Computed values

compound	space group	case	expt.	theory	remark	result
cubic TaSrO3	-	(100) face	-	r2SCAN	-	vacuum work function 2.47 eV
strontium dioxide	I4/mmm, tetragonal	-	density = 4.78 g/cm³ (tetragonal, 298 K)	r2SCAN	-	theoretical density 4.76 g/cm^3; signed distance to the hull of all other phases (positive above) 9 meV per atom; cohesive energy of the solid 4.58 eV/atom
PbPdBa	Pnma, orthorhombic	-	-	r2SCAN	-	ΔHf -0.66 eV/atom
PtPb7I16	P-1, triclinic	no spin	-	rev-vdW-DF2	-	theoretical density 6.09 g/cm^3
Re2ThB2	Fddd, orthorhombic	(111) face	-	RPBE	on (111), nearest to B and Re	RPBE energy barrier for N2 dissociation from the molecularly adsorbed state 1.04 eV; RPBE dissociative adsorption energy of N2 (adjacent fragments) -2.14 eV
cubic K2SiF6	Fm-3m	-	-	r2SCAN+U ΔSCF	-	energy distance of the 5d state of divalent europium below the bottom of the conduction band 1.27 eV
Mo3O2S6	P321, trigonal	-	-	r2SCAN+D4	-	ΔHf -0.89 eV/atom
thorium ditelluride	Immm, orthorhombic	no spin	-	r2SCAN+rVV10	-	theoretical density 8.43 g/cm^3; cohesive energy of the solid 5.23 eV/atom; density of states at the Fermi energy 0.215 per eV per atom
SiO2: α-quartz with 1 N, 2 Na and 2 H added, and 1 O removed, in charge state +1, structure 9bc798	-	-	-	our DFT code (PBEsol)	-	energy change from the start -0.05 eV
aluminum-doped 4H-SiC with a doping concentration of 10^19.2 cm⁻³, grown at 1525 °C and anion share 0.8	-	-	-	VASP (PBEsol with hybrid band edges)	-	log₁₀ of the valence-band hole concentration in cm⁻³ 16.76; acceptor ionization energy EA 0.354 eV; log₁₀(compensating charge density/cm⁻³) 16.32; supersaturation Δμ -0.0377 eV
TcMo4P5	P-6m2, hexagonal	-	-	PBEsol	-	ΔHf -0.73 eV/atom
NaCsO	P4/nmm, tetragonal	-	-	r2SCAN	-	volume 21.4 Å3/atom
diyttrium triselenide	Fddd, orthorhombic	As_Se center	-	the study of a defect (r2SCAN+rVV10, against HSE06's band edges, with one trapped carrier's self-interaction removed)	-	ΔEf of the defect at midgap under optimal growth conditions for its formation 1.42 eV
TaAg2NaS4	I-42m, tetragonal	(001) face	-	r2SCAN+rVV10	-	semilocal IP 6.37 eV; depth of the conduction band minimum below the vacuum level in semilocal DFT 4.31 eV
IrOsCaSi2	I-4m2, tetragonal	(001) face	-	r2SCAN	-	vacuum work function 2.03 eV
cerium-doped {Ca11Y1}[Al7Mg1](Si12)O48 garnet	-	-	-	VASP (PBE)	-	host lattice constant 11.987 Å; photon energy of the emitted light 2.504 eV